First-principles data

monoclinic As2Se3 (P21/c), Pd on As's site, on the 4e site with 3 Se neighbours at a mean 2.42 Å, in the growth that favours it most, with chemical potentials relative to the elements of -0.87 eV for Pd and -0.27 eV for As / r²SCAN+rVV10 with HSE06 band edges (remark: not converged with the cell's size; not checked against measurements) / defect formation energy at the valence band maximum (q = +2) 1.27 eV
zinc-blende ZnS (F-43m), interstitial B, in the growth that favours it most, with chemical potentials relative to the elements of -0.04 eV for B / r²SCAN with HSE06 band edges (remark: a lower state may be missing; an unsure finite-size correction; not checked against measurements) / defect formation energy at the valence band maximum (q = +3) -0.09 eV